Calculated properties

With AM05, we obtain for a gold-on-manganese substitution (Au_Mn) in SrMn2F6 (C2/m, monoclinic) (on 1 of 8 sublattice sites) (remark: not the ground state) a cell spin magnetic moment of 34 μ_B and a highest spin magnetic moment among all atomic sites of 4.614 μ_B.

Calculations on a selenium-on-bromine substitution (Se_Br) (next to 2 Ca) in Rb2CaBr4 (C2/m, monoclinic) (on 1 of 20 sublattice sites) with BEEF-vdW yield a cell spin magnetic moment of 1.009 μ_B and a highest spin magnetic moment among all atomic sites of 0.494 μ_B.

With TM, we obtain for O substituting for N in Y2ScAlN4 (I-4) (6.25% O) (remark: doubtful) a cell spin magnetic moment of 0.366 μ_B and a highest spin magnetic moment among all atomic sites of 0.031 μ_B.

Calculations on a fluorine-on-oxygen substitution (F_O) (site 4 of 7) in Na2ZrGe2O7 (P-1, triclinic) (on 1 of 14 sublattice sites) with DFT-PBEsol yield a cell spin magnetic moment of 1 μ_B.

With HSE12s, we obtain for an iron-on-rhenium substitution (Fe_Re) in ReAgF6 (R-3, rhombohedral) (on 1 of 4 sublattice sites) a cell spin magnetic moment of 9 μ_B and a highest spin magnetic moment among all atomic sites of 4.293 μ_B.

Calculations on a gold-on-palladium substitution (Au_Pd) (6-fold site) in MgPd3O6 (Cmmm, orthorhombic) (on 1 of 12 sublattice sites) with HLE17 yield a cell spin magnetic moment of 0.967 μ_B and a highest spin magnetic moment among all atomic sites of 0.237 μ_B.

Calculations on a germanium-on-niobium substitution (Ge_Nb) in LaNbO4 (I4_1/a, tetragonal) (on 1 of 8 sublattice sites) with r2SCAN+rVV10 yield a cell spin magnetic moment of 1 μ_B and a highest spin magnetic moment among all atomic sites of 0.138 μ_B.

With r2SCAN+D3(BJ), we obtain for a silicon-on-arsenic substitution (Si_As) in ordered RbSr0.5Ca0.5As (P-4m2, tetragonal) (on 1 of 8 sublattice sites) a cell spin magnetic moment of 1 μ_B.